crystal  symmetry  theory  nearest-neighbour Ir–Ga distance [Å]  nearest-neighbour Ir–Sn distance [Å]
IrGaSn3  C2/m  r²SCAN  2.51  2.72